| Compound | Functional | Remark | Energy change on moving the defect from bulk RhAl to the boundary (negative if energetically favourable) [eV] |
|---|---|---|---|
| diffusion of the interstitial C along the Σ5 (310)[001] symmetric tilt grain boundary in CsCl-type RhAl | RPBE | not checked against measurements | -2.52 |